compound  space group  theory  computed band gap with SOC [eV]
CrAu<sub>5</sub>  Cmmm  DFT-r2SCAN  0.00
Pd2IrSe6  C2/m  r2SCAN+rVV10  0.00
HfTiZnGa  I-4m2  DFT-r2SCAN  0.00
Sn<sub>2</sub>P<sub>3</sub>O<sub>10</sub>  P2<sub>1</sub>/m  DFT-r2SCAN  0.00
Ti4Ir5Cu  P4/mmm  DFT-r2SCAN  0.00
Y<sub>5</sub>Ir<sub>2</sub>Ga  I4/mcm  DFT-r2SCAN  0.00
HfSnAs<sub>2</sub>  P-6m2  DFT-HSE06  0.00
Ta<sub>2</sub>Co<sub>2</sub>Zn  P4/mbm  DFT-r2SCAN  0.00